Relaxed structures from a DFT study of a free-standing 2.4 nm thick (111) film of Al2Sc (Fd-3m); 21 atomic layers, both faces Al-terminated and cut 1.64 Å above the next Sc layer

They can include metastable forms, forms that only their symmetry keeps from distorting, and reference structures, such as a clean host or a free molecule. Many lattices were held, and may come from another functional.

A film (23 Al and 10 Sc atoms), relaxed in PBEsol:
33
Lattice="5.3436 0 0 2.6718 4.6277 0 0 0 36.8" pbc="T T F"
Al 5.344 1.522 7.582
Al 3.99 3.867 7.582
Al 6.698 3.867 7.582
Sc 2.672 1.543 9.039
Al 5.344 3.085 9.713
Sc 0 0 10.317
Al 4.01 2.315 11.894
Al 6.677 2.315 11.894
Al 5.344 4.625 11.894
Sc 0 0 13.519
Al 2.672 1.543 14.062
Sc 5.344 3.085 14.613
Al 1.335 0.771 16.23
Al 4.008 0.771 16.23
Al 2.672 3.086 16.23
Sc 5.344 3.085 17.859
Al 0 0 18.4
Sc 2.672 1.543 18.941
Al 5.344 1.542 20.57
Al 4.007 3.857 20.57
Al 6.68 3.857 20.57
Sc 2.672 1.543 22.187
Al 5.344 3.085 22.738
Sc 0 0 23.281
Al 2.672 0.003 24.906
Al 1.338 2.312 24.906
Al 4.005 2.312 24.906
Sc 0 0 26.483
Al 2.672 1.543 27.087
Sc 5.344 3.085 27.761
Al 1.318 0.761 29.218
Al 4.026 0.761 29.218
Al 2.672 3.106 29.218

A film (23 Al and 10 Sc atoms), relaxed in r2SCAN:
33
Lattice="5.3436 0 0 2.6718 4.6277 0 0 0 36.8" pbc="T T F"
Al 5.344 1.524 7.536
Al 3.992 3.866 7.536
Al 6.696 3.866 7.536
Sc 2.672 1.543 8.997
Al 5.344 3.085 9.675
Sc 0 0 10.28
Al 4.011 2.316 11.866
Al 6.676 2.316 11.866
Al 5.344 4.624 11.866
Sc 0 0 13.497
Al 2.672 1.543 14.045
Sc 5.344 3.085 14.594
Al 1.336 0.771 16.222
Al 4.008 0.771 16.222
Al 2.672 3.085 16.222
Sc 5.344 3.085 17.853
Al 0 0 18.4
Sc 2.672 1.543 18.947
Al 5.344 1.542 20.578
Al 4.007 3.857 20.578
Al 6.68 3.857 20.578
Sc 2.672 1.543 22.206
Al 5.344 3.085 22.755
Sc 0 0 23.303
Al 2.672 0.004 24.934
Al 1.339 2.312 24.934
Al 4.005 2.312 24.934
Sc 0 0 26.52
Al 2.672 1.543 27.125
Sc 5.344 3.085 27.803
Al 1.32 0.762 29.264
Al 4.024 0.762 29.264
Al 2.672 3.104 29.264
